First-principles data

Crystal & Case & Theory & Result \\
\hline
an isolated pair of neutral Cl and Re atoms & lowest electronic state found & scalar-relativistic r²SCAN & excitation energy from the lowest to the next electron configuration found at 1.2 Å 0.74 eV; excitation energy from the lowest to the next electron configuration found at 1.3 Å 0.20 eV; excitation energy from the lowest to the next electron configuration found at 1.4 Å 0.03 eV; excitation energy from the lowest to the next electron configuration found at 1.5 Å 0.02 eV; excitation energy from the lowest to the next electron configuration found at 1.6 Å 0.40 eV; excitation energy from the lowest to the next electron configuration found at 1.8 Å 0.87 eV \\
neutral Fe atom interacting with a neutral Sb atom in vacuum & lowest electronic state identified & scalar-relativistic r²SCAN & excitation energy from the lowest to the next electron configuration found at 2 Å 0.07 eV; excitation energy from the lowest to the next electron configuration found at 2.2 Å 0.12 eV \\
neutral Ru atom interacting with a neutral Sb atom in vacuum & lowest electronic state identified & scalar-relativistic r²SCAN & excitation energy from the lowest to the next electron configuration found at 0.8 Å 0.71 eV; excitation energy from the lowest to the next electron configuration found at 1.2 Å 0.34 eV; excitation energy from the lowest to the next electron configuration found at 1.3 Å 0.21 eV; excitation energy from the lowest to the next electron configuration found at 1.4 Å 0.53 eV; excitation energy from the lowest to the next electron configuration found at 1.5 Å 0.95 eV; excitation energy from the lowest to the next electron configuration found at 1.6 Å 0.38 eV \\
neutral Ge atom interacting with a neutral Ta atom in vacuum & lowest electronic state identified & scalar-relativistic r²SCAN & excitation energy from the lowest to the next electron configuration found at 0.6 Å 0.35 eV; excitation energy from the lowest to the next electron configuration found at 0.9 Å 0.50 eV; excitation energy from the lowest to the next electron configuration found at 1 Å 0.32 eV; excitation energy from the lowest to the next electron configuration found at 1.3 Å 0.92 eV; excitation energy from the lowest to the next electron configuration found at 1.4 Å 0.37 eV; excitation energy from the lowest to the next electron configuration found at 1.5 Å 0.28 eV \\
neutral Ar atom interacting with a neutral Ba atom in vacuum & lowest electronic state identified & scalar-relativistic r²SCAN & excitation energy from the lowest to the next electron configuration found at 1.2 Å 0.07 eV; excitation energy from the lowest to the next electron configuration found at 1.3 Å 0.33 eV; excitation energy from the lowest to the next electron configuration found at 1.4 Å 0.24 eV; excitation energy from the lowest to the next electron configuration found at 1.5 Å 0.02 eV; excitation energy from the lowest to the next electron configuration found at 1.6 Å 0.35 eV; excitation energy from the lowest to the next electron configuration found at 1.8 Å 0.61 eV \\
neutral Mg atom interacting with a neutral Ag atom in vacuum & lowest electronic state identified & scalar-relativistic r²SCAN & excitation energy from the lowest to the next electron configuration found at 1.6 Å 0.99 eV \\
neutral Mo atom interacting with a neutral Pd atom in vacuum & lowest electronic state identified & scalar-relativistic r²SCAN & excitation energy from the lowest to the next electron configuration found at 0.3 Å 0.77 eV; excitation energy from the lowest to the next electron configuration found at 0.35 Å 0.16 eV; excitation energy from the lowest to the next electron configuration found at 0.4 Å 0.36 eV; excitation energy from the lowest to the next electron configuration found at 0.45 Å 0.05 eV; excitation energy from the lowest to the next electron configuration found at 0.5 Å 0.20 eV; excitation energy from the lowest to the next electron configuration found at 0.6 Å 0.06 eV \\
neutral Ti atom interacting with a neutral Xe atom in vacuum & lowest electronic state identified & scalar-relativistic r²SCAN & excitation energy from the lowest to the next electron configuration found at 1.4 Å 0.23 eV; excitation energy from the lowest to the next electron configuration found at 1.5 Å 0.03 eV; excitation energy from the lowest to the next electron configuration found at 1.6 Å 0.04 eV; excitation energy from the lowest to the next electron configuration found at 1.8 Å 0.06 eV; excitation energy from the lowest to the next electron configuration found at 2 Å 0.23 eV; excitation energy from the lowest to the next electron configuration found at 2.2 Å 0.27 eV \\
neutral P atom interacting with a neutral Fe atom in vacuum & lowest electronic state identified & scalar-relativistic r²SCAN & excitation energy from the lowest to the next electron configuration found at 2 Å 0.12 eV \\
neutral Rb atom interacting with a neutral Y atom in vacuum & lowest electronic state identified & scalar-relativistic r²SCAN & excitation energy from the lowest to the next electron configuration found at 1.8 Å 0.07 eV; excitation energy from the lowest to the next electron configuration found at 2 Å 0.17 eV; excitation energy from the lowest to the next electron configuration found at 2.2 Å 0.38 eV; excitation energy from the lowest to the next electron configuration found at 2.4 Å 0.50 eV; excitation energy from the lowest to the next electron configuration found at 2.6 Å 0.52 eV; excitation energy from the lowest to the next electron configuration found at 2.8 Å 0.48 eV \\
neutral Fe atom interacting with a neutral As atom in vacuum & lowest electronic state identified & scalar-relativistic r²SCAN & excitation energy from the lowest to the next electron configuration found at 0.25 Å 0.47 eV; excitation energy from the lowest to the next electron configuration found at 0.3 Å 0.99 eV; excitation energy from the lowest to the next electron configuration found at 0.35 Å 0.47 eV; excitation energy from the lowest to the next electron configuration found at 0.45 Å 0.70 eV; excitation energy from the lowest to the next electron configuration found at 0.5 Å 0.19 eV; excitation energy from the lowest to the next electron configuration found at 0.8 Å 0.86 eV \\
isolated neutral Pt–Pt atom pair & lowest electronic state identified & scalar-relativistic r²SCAN & excitation energy from the lowest to the next electron configuration found at 0.7 Å 0.49 eV; excitation energy from the lowest to the next electron configuration found at 0.8 Å 0.21 eV; excitation energy from the lowest to the next electron configuration found at 0.9 Å 0.28 eV; excitation energy from the lowest to the next electron configuration found at 1 Å 0.82 eV; excitation energy from the lowest to the next electron configuration found at 1.2 Å 0.97 eV; excitation energy from the lowest to the next electron configuration found at 1.3 Å 0.17 eV \\
neutral Ta atom interacting with a neutral Au atom in vacuum & lowest electronic state identified & scalar-relativistic r²SCAN & excitation energy from the lowest to the next electron configuration found at 0.45 Å 0.01 eV; excitation energy from the lowest to the next electron configuration found at 0.5 Å 0.78 eV; excitation energy from the lowest to the next electron configuration found at 0.6 Å 0.42 eV; excitation energy from the lowest to the next electron configuration found at 0.7 Å 0.08 eV; excitation energy from the lowest to the next electron configuration found at 0.8 Å 0.22 eV; excitation energy from the lowest to the next electron configuration found at 0.9 Å 0.16 eV \\
neutral Cs atom interacting with a neutral Ir atom in vacuum & lowest electronic state identified & scalar-relativistic r²SCAN & excitation energy from the lowest to the next electron configuration found at 1 Å 0.85 eV; excitation energy from the lowest to the next electron configuration found at 2 Å 0.60 eV; excitation energy from the lowest to the next electron configuration found at 2.2 Å 0.23 eV; excitation energy from the lowest to the next electron configuration found at 2.4 Å 0.72 eV \\
neutral Ca atom interacting with a neutral La atom in vacuum & lowest electronic state identified & scalar-relativistic r²SCAN & excitation energy from the lowest to the next electron configuration found at 1.4 Å 0.41 eV; excitation energy from the lowest to the next electron configuration found at 1.5 Å 0.10 eV; excitation energy from the lowest to the next electron configuration found at 1.6 Å 0.37 eV; excitation energy from the lowest to the next electron configuration found at 1.8 Å 0.55 eV; excitation energy from the lowest to the next electron configuration found at 2 Å 0.35 eV; excitation energy from the lowest to the next electron configuration found at 2.2 Å 0.16 eV \\
neutral Br atom interacting with a neutral Sr atom in vacuum & lowest electronic state identified & scalar-relativistic r²SCAN & excitation energy from the lowest to the next electron configuration found at 0.35 Å 0.78 eV; excitation energy from the lowest to the next electron configuration found at 0.45 Å 0.67 eV; excitation energy from the lowest to the next electron configuration found at 0.5 Å 0.98 eV; excitation energy from the lowest to the next electron configuration found at 0.9 Å 0.39 eV; excitation energy from the lowest to the next electron configuration found at 1 Å 0.51 eV; excitation energy from the lowest to the next electron configuration found at 1.2 Å 0.60 eV \\